DFT results

γ-Y2Si2O7 (P21/c), (010) surface
functional: DFT (r2SCAN)
ionization potential: 6.66 eV

WO2F2 (Pmc21)
functional: HSE06+D3
magnetic moment per atom: 0.00 μB/atom

trigonal Hf20VAg3Sn12 intermetallic (P-31m, no. 162)
functional: DFT-PBEsol
calculated density: 12.12 g/cm3
energy relative to the most stable decomposition products: 37 meV atom⁻¹
density of states at the Fermi energy: 0.72 per eV per atom

cubic calcium zirconium nitride (CaZr3N4) (Pm-3m, no. 221)
functional: DFT (r2SCAN)
mean atomic volume: 12.4 Å3/atom

spinel iron orthogermanate, double counting: following, kelvin: 600
functional: PBEsol+DMFT at 600 K, paramagnetic
DMFT gap in the paramagnetic phase: 1.8 eV
largest long-lived local moment along one axis in paramagnetic DMFT: 3.86 μ_B
largest equal-time local moment ⟨m_z²⟩^(1/2) from dynamical mean-field theory (DMFT): 3.88 μ_B
measured: Fe2GeO4 (spinel, Fd-3m): optical gap 2.3 eV (single crystal, approximate, optical absorption edge)

rhombohedral YSb3Te6 (R-3m, no. 166)
functional: r²SCAN+rVV10
mean atomic volume: 33.6 Å3/atom

tetragonal sodium zinc arsenide (NaZnAs) (P4/nmm, no. 129)
functional: DFT (r2SCAN)
formation energy: -0.55 eV/atom

orthorhombic rubidium palladium phosphide (Rb2PdP2) (Cmcm, no. 63)
functional: r²SCAN+rVV10
computed electronic band gap: 1.17 eV